Computed values

Compound & System & Method & Remark & Result \\
\hline
amorphous In-Ga-Zn-O (In:Ga:Zn = 2:2:1) & Ga atom (bonded to 4 O at 1.82 to 1.85 Å), defect-free, melt-quenched sample 8 & LAK on r2SCAN geometries & such values missed their lab check; a learned potential made the glass & ⁷¹Ga quadrupole coupling C_Q (eQV_zz/h) 13.9 MHz \\
amorphous InGaZnO4 (cooled at 270 K/ps) & Ga atom (neighbours O at 1.85, 1.87 and 1.92 Å; H at 1.57 Å; nearest metal Zn at 3.04 Å; 1.57 Å from the defect) at an O vacancy holding two H (charge +2; as one H on metal and a hydroxyl; the missing O was bonded to 2 In and 1 Ga; nearest metals Ga at 1.8 Å, In at 2.4 Å, Zn at 2.9 Å, In at 3.0 Å and In at 3.7 Å) & HSE06 on r2SCAN geometries & such values missed their lab check; a learned potential made the glass & ⁷¹Ga quadrupole coupling C_Q (eQV_zz/h) -28.7 MHz; asymmetry parameter of the nuclear quadrupole interaction 0.53 \\
amorphous In-Ga-Zn oxide (In:Ga:Zn = 2:1:1) & Ga atom (bonded to 4 O; 3.65 Å from the defect) at interstitial H (charge -1; as a hydroxyl; nearest metals In at 2.8 Å, In at 2.8 Å, In at 2.9 Å, In at 3.0 Å and In at 3.1 Å) & LAK on r2SCAN geometries & such values missed their lab check; a learned potential made the glass; it may ionize in a larger cell; metals trap two of the electrons, and in HSE06 such forms are almost never as stable as charge +1; includes a lasting rearrangement of the glass & ⁷¹Ga quadrupole coupling C_Q (eQV_zz/h) -12.0 MHz \\
amorphous Ga2O3 & Ga atom (neighbours O at 1.86, 1.92 and 1.94 Å; H at 1.54 Å; nearest metal Ga at 3.16 Å; 1.54 Å from the defect) at an O vacancy holding one H (charge +1; as H on metal; the missing O was bonded to 3 Ga; nearest metals Ga at 1.7 Å, Ga at 2.5 Å, Ga at 2.6 Å, Ga at 3.6 Å and Ga at 3.6 Å) & HSE06 on r2SCAN geometries & such values missed their lab check; a learned potential made the glass; includes a lasting rearrangement of the glass & ⁷¹Ga quadrupole coupling C_Q (eQV_zz/h) -31.2 MHz; asymmetry parameter of the nuclear quadrupole interaction 0.52 \\